Calculated properties

reaction Ir(EtCp)(chd)* → Ir(chd)* + (EtCp)* on Ir(211) precovered with 5.5 H per nm², 1.82 nm² cell, chd: 1,3-cyclohexadiene | r²SCAN+rVV10//rev-vdW-DF2 (remark: the same calculation in rev-vdW-DF2 missed its lab check on clean surfaces' barriers) | transition-state level on the energy profile, with the gas-phase reactant as zero: -4.09 eV | change in transition-state energy from the clean surface, with both energies relative to the gas: 1.49 eV
Si_P-doped InAlP2 (P-4m2) at 3.12% site fraction, 6.8×10²⁰ Si/cm³, ordered alloy, neutral dopants in a periodic supercell, undoped r2SCAN lattice parameters, without SOC | DFT (r2SCAN) (remark: not checked against measurements; its carriers are neither clearly free nor bound) | ΔE_C on doping (host-core aligned): 0.020 eV | spectral weight retained by the conduction band edge: 99 % | Si character at the bottom of the conduction band: 0.7 % | CBM spin splitting (minority − majority): 0.013 eV
amorphous In-Ga-Zn oxide (In:Ga:Zn = 2:1:1), O atom (neighbours In at 2.02 Å (which has 5 O), In at 2.06 Å (6 O), In at 2.12 Å (6 O)), defect-free, quenched sample 6, 1 eV broadening, energy scale calibrated to ZnO's measured peak | r²SCAN with half a core hole (remark: not checked against measurements; a learned potential made the glass) | σ_peak (O K-edge absorption, 1st of 4 peaks): 0.97 Mb | cross section at the 2nd of 4 maxima in the O K-edge NEXAFS: 0.81 Mb | O K-edge XANES peak cross-section (peak 3 of 4): 1.00 Mb | absolute height of the 4th of 4 oxygen K-edge XAS peaks: 0.56 Mb
aqueous cleavage of the Si-O bond of SiH(SiH3)2-OH (a cluster model of silicon) by water (helped by H3PO4), associative attack at 1 molar etchant, with 3 more water molecules included explicitly | PBE0-D3(BJ)/SMD//B3LYP-D4 (remark: this method missed its lab check; the change with temperature is unreliable) | log10 of the per-bond transition state theory rate in s⁻¹ at 80 °C in 1 M etchant: 1.8 | log10 of the per-bond transition state theory rate in s⁻¹ at 160 °C in 1 M etchant: 1.9
adsorbed MoOCl4 on unpassivated Ge(100) with a p(2×2) buckled-dimer reconstruction, coverage 0.78 per nm², reacted: split into MoOCl3 (on Ge) and Cl (on Ge), 1 Mo-Cl bond opened | ωB97M-V//r²SCAN+rVV10 (remark: the same calculation in r2SCAN+rVV10 missed its lab check; other products may be lower) | E_ads for reactive adsorption from the gas phase (negative if exothermic): -3.01 eV
Si3H8* → SiH3SiHSiH3* + H* step on Ni-terminated δ-Ni2Si(100), indexed with b < a < c, at an Cl precoverage of 5.7 nm⁻², periodic surface cell of 1.05 square nanometres | RPBE//rev-vdW-DF2 | reverse E_a relative to isolated adsorbed products: 0.68 eV | transition-state level on the energy profile, with the gas-phase reactant as zero: 0.30 eV | change in transition-state energy from the clean surface, with both energies relative to the gas: 2.23 eV
c-boron nitride, point defect V(B), μ_tot(q = 0) = 3 μB, μ_tot(q = -1) = 2 μB | r²SCAN + one-dimensional multiphonon theory with HSE06 coupling (remark: other routes probably dominate; such values missed their lab check badly, and real capture can be far faster) | direct nonradiative multiphonon hole capture cross section at T = 300 K, initial charge state -1: 6.4e-18 cm²
reaction H2* → 2 H* on Si-terminated tetragonal WSi2(112) precovered with 4.8 CH per nm², periodic surface cell of 1.24 square nanometres | harmonic transition-state theory on r²SCAN+rVV10//rev-vdW-DF2 (remark: the same calculation in rev-vdW-DF2 missed its lab check on clean surfaces' barriers; the surface itself rearranges) | log10 k_f(200 °C) in s⁻¹: 3.8 | log10 k_f(300 °C) in s⁻¹: 4.8 | log10 k_f(400 °C) in s⁻¹: 5.5 | lg(k_rev/s⁻¹) at 300 °C, site-normalised, unit coverages: -5.4 | log10 of the reactive sticking probability at 300 °C, assuming no blocking by the layer: -6.7
a-GaZnO (Ga:Zn = 5:1), O atom (bonded to 3 Ga at 1.80 to 2.18 Å), non-defective cell, melt-quench realization 5 | r²SCAN with semicore states (remark: such values missed their lab check; a learned potential made the glass; the sign means little, as η is near 1) | C_Q(¹⁷O): 5.06 MHz
bare Cu(100), Cl atom (bonded to B, and to 2 Cu of the surface) of intact adsorbed BCl3, coverage 0.99 per nm² | r²SCAN on r²SCAN+rVV10 geometries | ground-state Bader charge of Cl: -0.65 e | Bader charge of Cl with the core hole (hole charge included): -0.07 e | number of electrons gained by the adsorbate on core-hole formation from Bader analysis, which overestimates the charge transfer: 0.59
amorphous multicomponent oxide with In, Ga and Zn cations in a mole ratio of 5:1:3, In atom (with a share of the trapped electrons; neighbours O at 2.14, 2.17, 2.23 and 2.30 Å; nearest metal In at 2.92 Å; 1.81 Å from the defect) at an O vacancy holding one H (charge -1; as H on metal; the missing O was bonded to 4 In; nearest metals In at 1.8 Å, In at 1.9 Å, In at 2.1 Å, In at 2.8 Å and Ga at 3.7 Å) | r²SCAN ΔSCF (remark: not checked against measurements; a learned potential made the glass; it may ionize in a larger cell; metals trap two of the electrons, and in HSE06 such forms are almost never as stable as charge +1; without the cell's charged background, about 0.2 eV higher per unit of positive charge) | In 3d binding energy relative to the average for indium in the defect-free film: -0.52 eV
clean (110) surface of tungsten, band of the W-C stretch of CH bonded to two C and W (mixed with the skeletal bend at CH bonded to two C and three W; bend of CH bonded to two C and W; the higher in wavenumber of 2 such; one mode per cell) at the reacting site after the step RuCp2 → Ru(C5H5)* + C5H5*, slab model with a cell area of 1.1 nm² | rev-vdW-DF2 (remark: not checked against measurements; the product may have lower forms) | out-of-plane IR intensity per cell: 0.0 km/mol
the reaction HfH(cyclo[CCHCHCHCH])CpCl* → HfHCpCl* + cyclo[CCHCHCHCH]* on Hf/N-terminated HfN(100) | RPBE//rev-vdW-DF2 | barrier height from the adsorbed reactant to the transition state: 1.55 eV
hexagonal rhenium (#194), niobium diffusion by exchange with a vacancy, on the Re sublattice, in a pair with one Re vacancy | DFT (r2SCAN) | Bader charge on Nb at the saddle point: 1.14 e | transition-state niobium magnetic moment: 0 μB | defect relaxation volume in the saddle-point configuration: 0.2 Å³ | shortest Nb-Re interatomic distance at the saddle point: 2.70 Å
the reaction Mo(PhMe)2(g) + chd(g) → Mo(s) + cyclo[CH2CH2CH2CH2CHCH](g) + 7/3 C6H6(g), chd: 1,3-cyclohexadiene | ωB97M-V with measured sublimation enthalpies (remark: this method missed its lab check) | reaction enthalpy at 298 K: -2.28 eV
interstitial H in amorphous Sn-Zn oxide (Sn:Zn = 1:2), Fermi level at the conduction band minimum, against ½H2 | DFT (r2SCAN) (remark: a learned potential made the glass; not checked against measurements) | σ of the defect formation energy E^f over all sampled sites for q = +1: 0.18 eV
a-InZnO (In:Zn = 1:5), O atom (bonded to 1 In and 3 Zn; 3.62 Å from the defect) at an O vacancy (charge +2; the missing O was bonded to 1 In and 3 Zn; nearest metals Zn at 2.2 Å, In at 2.3 Å, Zn at 2.3 Å, Zn at 2.5 Å and Zn at 3.3 Å) | DFT (r2SCAN) (remark: such values missed their lab check; a learned potential made the glass) | C_Q(¹⁷O): 3.49 MHz | η (EFG): 0.55
non-crystalline HfO2 carrying 6.7 OH per nm² of surface, surface Hf atom (bonded to 6 O, and to F of the adsorbate; 3.1 Å below the adsorbate-free surface's top heavy atom) beside intact adsorbed CF2, at a coverage of 0.84/nm² | r²SCAN ΔSCF on r²SCAN+rVV10 geometries (remark: its lab check passed, but had no case like this; one small patch, and a learned potential made the glass; partly dissociated, with a bond stretched by over 18%; at best metastable, as a reacted form is lower; a bond of the surface opens; less sure for a transition metal in a compound) | Hf 4f7/2 BE shift from the substrate signal: 0.43 eV | initial-state part of BE(Hf 4f7/2) − BE(substrate Hf 4f7/2): 0.28 eV | final-state term of ΔE_B(Hf 4f7/2) relative to the substrate peak: 0.15 eV
bare InP(110), Si atom (in Cl5Si2; bonded to 3 Cl and Si) of reacted Si2Cl6 (split into Cl5Si2 (on P) and Cl (on In)), coverage 0.68 per nm² | r²SCAN on r²SCAN+rVV10 geometries (remark: other products may be lower) | ground-state Bader charge of Si: 2.07 e | Bader charge of Si with the core hole (hole charge included): 1.37 e | number of electrons gained by the adsorbate on core-hole formation from Bader analysis, which overestimates the charge transfer: 0.32
C (Fd-3m), Au on C's site, charge -1, spin 1, about C3v symmetry, nucleus: C with 4 C at 1.48 to 1.57 Å, 2.55 Å from the atom with the most spin, mean of 3 alike | hybrid DFT (HSE06) | isotropic HFCC for ¹³C: 5.34 MHz | dipolar ¹³C hyperfine coupling constant T (A∥ = a_iso + 2T): 0.74 MHz | Voronoi spin population of the atom: 0.015 electrons | s-orbital spin population in the atom's PAW sphere: 0.001 electrons | PAW-sphere p spin population of the atom: 0.004 electrons
β-Si3N4(0001) surface terminated with 6.0 NH2 and 6.0 NH per nm², band of the Hf-N stretch of N bonded to two C and Hf (mixed with the rock of CH3 bonded to N; one mode per cell) at the reacting site before the step N-Hf(NH2)(NMe2)2* + NH3 → N-Hf(NH2)2(NMe2)* + HNMe2 (earlier: Hf(NMe2)4 binds at N-H and loses NMe2 as HNMe2, then NH3 replaces the grafted group's NMe2 with NH2, releasing HNMe2), slab model with a cell area of 1.5 nm² | rev-vdW-DF2 (remark: such values missed their lab check in r2SCAN+rVV10) | harmonic vibrational wavenumber ν̃: 515 cm-1
4H-carborundum, (V(C)–Ga(Si)) defect complex, most stable configuration of each charge state | hybrid DFT (HSE06) (remark: not checked against measurements) | relaxation volume at charge +1, Fermi level at the top of the valence band: 2.0 Å³ | charge-state +1 relaxation volume, Fermi level pinned to the conduction band edge: 2.4 Å³ | rate of change of the formation energy with equibiaxial tensile strain in (001), charge +1, Fermi level at the top of the valence band: -64 meV/% | strain sensitivity of the defect formation energy under [100] uniaxial tensile stress, signed minimum over orientations (q = +1, Fermi level at VBM): -40 meV/% | upper limit over orientations of the formation energy vs. tensile strain slope, uniaxial stress along [100], charge +1, Fermi energy at the valence band edge: -18 meV/%
adsorbed Rh(CH2CHCH2)(CO)2 on Rh(111) with preadsorbed CH2CHCH2 at 2.0 per nm², periodic surface cell of 1.01 square nanometres | rev-vdW-DF2 (remark: this method missed its lab check on clean surfaces) | adsorption energy (negative values indicate binding): -3.21 eV | ΔΔE_ads vs. clean surface (positive = weaker binding): 0.06 eV
reaction Ni(iPr-amd)2* → Ni(iPr-amd)* + iPr-amd* on Al/Ni-terminated NiAl(110), iPr-amd: N,N'-diisopropylacetamidinate | rev-vdW-DF2 | Ni–N distance in the transition state, breaking bond: 2.82 Å | abs(ν_imag) at the TS, rigid slab: 56 cm-1 | net Bader charge of the adsorbate at the transition state: -1.46 e | zero-point vibrational energy correction to the forward reaction barrier: -0.03 eV